Simulation summary

| compound | system | functional | remark | result |
|---|---|---|---|---|
| amorphous oxide of In and Zn in the atomic ratio 1:2 | O atom (bonded to 1 In and 3 Zn; to 4 Zn without the defect; 2.74 Å from the defect) at interstitial H (charge -1; as H on metal; nearest metals Zn at 1.6 Å, In at 2.2 Å, Zn at 2.4 Å, In at 3.1 Å and Zn at 3.1 Å) | HSE06 on r2SCAN geometries | such values missed their lab check; a learned potential made the glass; usually not the lowest form at this charge | ¹⁷O C_Q 3.47 MHz |
| ferroelectric orthorhombic (Pca2_1) Hf0.5Zr0.5O2(111) sandwiched between short-circuited Ir(111) electrodes | 6 cation planes thick, ordered alloy, fcc Ir strained to fit the film, abrupt single-domain model, polarization counted from cubic fluorite, polarized from bottom to top, with one O vacancy just above cation plane 4 from the bottom (by its place in the cubic fluorite), on a site that is threefold in the bulk, one per 45 Å², neutral cell | r2SCAN+rVV10 | not checked against measurements; includes a local reversal of the film's polarization; the defect may be spread over several sites; includes a change in the film far from the defect; includes a slide or shear of the stack | defect formation energy of the vacancy (chemical potential from O2 at 0 K, no correction applied) 4.16 eV |